DFT results

Zn2Gd in Fd-3m by r2SCAN meta-GGA → magnetic moment per atom 0.00 μB per atom
Ti₂MnIr₂CoAl₂ in P4̄m2, #115 by GGA-PBEsol → magnetic moment per atom 0.01 μB per atom
vanadium tin platinum selenide (VSnPtSe₆) in Cm, #8, spins antiparallel between neighbouring (001) planes by HSE12 → magnetic moment per atom 0.00 μB per atom
lead copper platinum oxide (PbCuPt₂O₆) in Cmmm, #65 by HSE06 hybrid DFT → magnetic moment per atom 0.10 μB per atom
C₁₀H₁₄FeN₄O₁₂ in P1̄, #2 by HSE06 hybrid DFT → magnetic moment per atom 0.10 μB per atom
perovskite thallium manganese fluoride, +2% axial strain along [001] at fixed cross-section by HSE06 hybrid DFT → magnetic moment per atom 0.00 μB per atom
vanadium iron sulfide (V₄FeS₄) in I4/m, #87 by GGA-PBEsol → magnetic moment per atom 0.21 μB per atom
intermetallic Sc₄TiCd₅ in P4/mmm, #123 by HISS → magnetic moment per atom 0.14 μB per atom
BaCrPO₆ in P312, #149, lattice parameters set to BaMoPO₆ values by vdW-DF-cx → magnetic moment per atom 0.11 μB per atom
ZnNiO2 in R3m, spins parallel by r2SCAN meta-GGA → magnetic moment per atom 0.50 μB per atom
VTi₂Si₂C₅ in P3m1, #156, under biaxial strain of +1.5% in the (112̄0) plane by AM05 → magnetic moment per atom 0.03 μB per atom
potassium sodium manganese chloride (KNaMnCl₆) in C2, #5, up-up-down spin configuration by PBE0 → magnetic moment per atom 0.11 μB per atom